DFT results

Within r²SCAN, a Lu-on-Y substitution (next to 1 C, 2 P and 3 S) in Y8CP3S4 [R-3m] (sublattice concentration 1/16) is found to have a lattice parameter a of 7.822 angstrom, a lattice constant c of 19.26 angstrom, a mean dopant–neighbour distance over the 6 closest atoms of 2.743 angstrom and a volume change per atom of -0.498 %.

Within r²SCAN, Pd2Au2Ag3 [C2/m] is found to have a lattice parameter a of 9.026 angstrom, a cell parameter along the b axis of 4.078 angstrom, a lattice constant c of 6.374 angstrom, a density of 13.31 g/cm^3, an average nearest-neighbor distance of 2.822 angstrom and a β (conventional cell) of 98.32 °.